Calculated properties

formula & system & theory & result \\
\hline
transition state for conversion of RhF6 and HCl into RhClF5 and HF by homogeneous vapor-phase protonolysis & quartet path, step 2 of 2 & ωB97X-D3(BJ) & magnitude of the imaginary frequency 117 cm-1; total Hirshfeld charge on the first reactant's atoms -0.24 e; net spin population on the first reactant's atoms 2.07 \\
the transition state of the gas-phase reaction MoCp2 + SiF(OH)(OSiH3)2 → MoH(OSiF(OSiH3)2)Cp2 & triplet path; second reactant: a molecular model of a silanol beside a fluoride; surface modeled: silica & ωB97X-D3(BJ) & magnitude of the imaginary frequency 688 cm-1; total Hirshfeld charge on the first reactant's atoms 0.58 e; net spin population on the first reactant's atoms 1.88 \\
the transition state of the gas-phase ligand exchange RhCl3 + SiH(CH3)3 → RhHCl2 + SiCl(CH3)3 & triplet path & ωB97X-D3(BJ) & magnitude of the imaginary frequency 110 cm-1; Rh-Si distance (additional bond between the two reactants) 2.64 Å; Rh-Si Mayer bond order (additional bond between the two reactants) 0.41; total Hirshfeld charge on the first reactant's atoms -0.26 e; net spin population on the first reactant's atoms 2.03 \\
transition state for conversion of MoOF4 and H2O2 into MoO(OOH)F3 and HF by homogeneous vapor-phase protonolysis & singlet PES & ωB97X-D3(BJ) & magnitude of the imaginary frequency 638 cm-1; total Hirshfeld charge on the first reactant's atoms -0.04 e \\
transition state of the gas-phase ligand exchange TaH3Cp2 + SiH2Cl2 → TaH2Cp2Cl + SiH3Cl & singlet PES & ωB97X-D3(BJ) & magnitude of the imaginary frequency 103 cm-1; Ta-Si distance (additional bond between the two reactants) 3.40 Å; Ta-Si Mayer bond order (additional bond between the two reactants) 0.13; total Hirshfeld charge on the first reactant's atoms 0.38 e \\
transition state of the gas-phase ligand exchange Ir(hfac)(CO)2 + AlCl3 → IrCl(CO)2 + Al(hfac)Cl2 & singlet path, step 2 of 2; hfac: hexafluoroacetylacetonate & ωB97X-D3(BJ) & magnitude of the imaginary frequency 102 cm-1; Ir-Cl distance (additional bond between the two reactants) 2.84 Å; Ir-Cl Mayer bond order (additional bond between the two reactants) 0.17; total Hirshfeld charge on the first reactant's atoms 0.13 e \\
transition state for conversion of WBr5 and CH3CH2OH into W(CH3CH2O)Br4 and HBr by homogeneous vapor-phase protonolysis & reaction path with 2S+1 = 2 & ωB97X-D3(BJ) & magnitude of the imaginary frequency 876 cm-1; total Hirshfeld charge on the first reactant's atoms -0.11 e; net spin population on the first reactant's atoms 1.00 \\
transition structure for formation of GeH(CH3)3 and AlH(CH3)2 via gas-phase ligand exchange of GeH2(CH3)2 with Al(CH3)3 & singlet PES & ωB97X-D3(BJ) & magnitude of the imaginary frequency 280 cm-1; Ge-Al distance (additional bond between the two reactants) 2.72 Å; Ge-Al Mayer bond order (additional bond between the two reactants) 0.25; total Hirshfeld charge on the first reactant's atoms 0.09 e \\
transition state of the gas-phase silylation Ni(tmeda)Cl2 + SiH4 → Ni(tmeda)(SiH3)Cl + HCl & triplet path; tmeda: tetramethylethylenediamine & ωB97X-D3(BJ) & magnitude of the imaginary frequency 78 cm-1; total Hirshfeld charge on the first reactant's atoms 0.13 e; net spin population on the first reactant's atoms 1.88 \\
activated complex in the gas-phase addition reaction between WOF4 and Si2H6 that gives W(SiH3O)(SiH3)F4 & singlet PES & ωB97X-V & magnitude of the imaginary frequency 268 cm-1; W-Si distance (additional bond between the two reactants) 2.94 Å; W-Si Mayer bond order (additional bond between the two reactants) 0.25; total Hirshfeld charge on the first reactant's atoms -0.12 e \\
transition state for conversion of WOF4 and H2O2 into WO(OOH)F3 and HF by homogeneous vapor-phase protonolysis & singlet PES & ωB97X-D3(BJ) & magnitude of the imaginary frequency 642 cm-1; total Hirshfeld charge on the first reactant's atoms -0.09 e \\